First-principles data

## HgZnSeTe (P3m1)
GGA-PBEsol results
lowest q = 0 optical phonon frequency ν_opt (minus sign if imaginary): 26.02 1/cm